Calculated properties

[r²SCAN+rVV10] Ru (0001), bare, reaction [C3H8N]* + HfCp(NMe2)3 → NMe2* + [C3H8N]Hf(C5H5)(NMe2)2* (HfCp(NMe2)3 = (cyclopentadienyl)tris(dimethylamido)hafnium) at a full inhibitor layer of trimethylamine (bound by NMe3 → C3H8N* + ½ H2; 3.2 per nm²), 1.57 nm² cell (remark: an unconfirmed saddle): q_Bader of the reacting Ru atom at the transition state = 0.08 e, q_Bader of the reacting Hf atom at the transition state = 2.38 e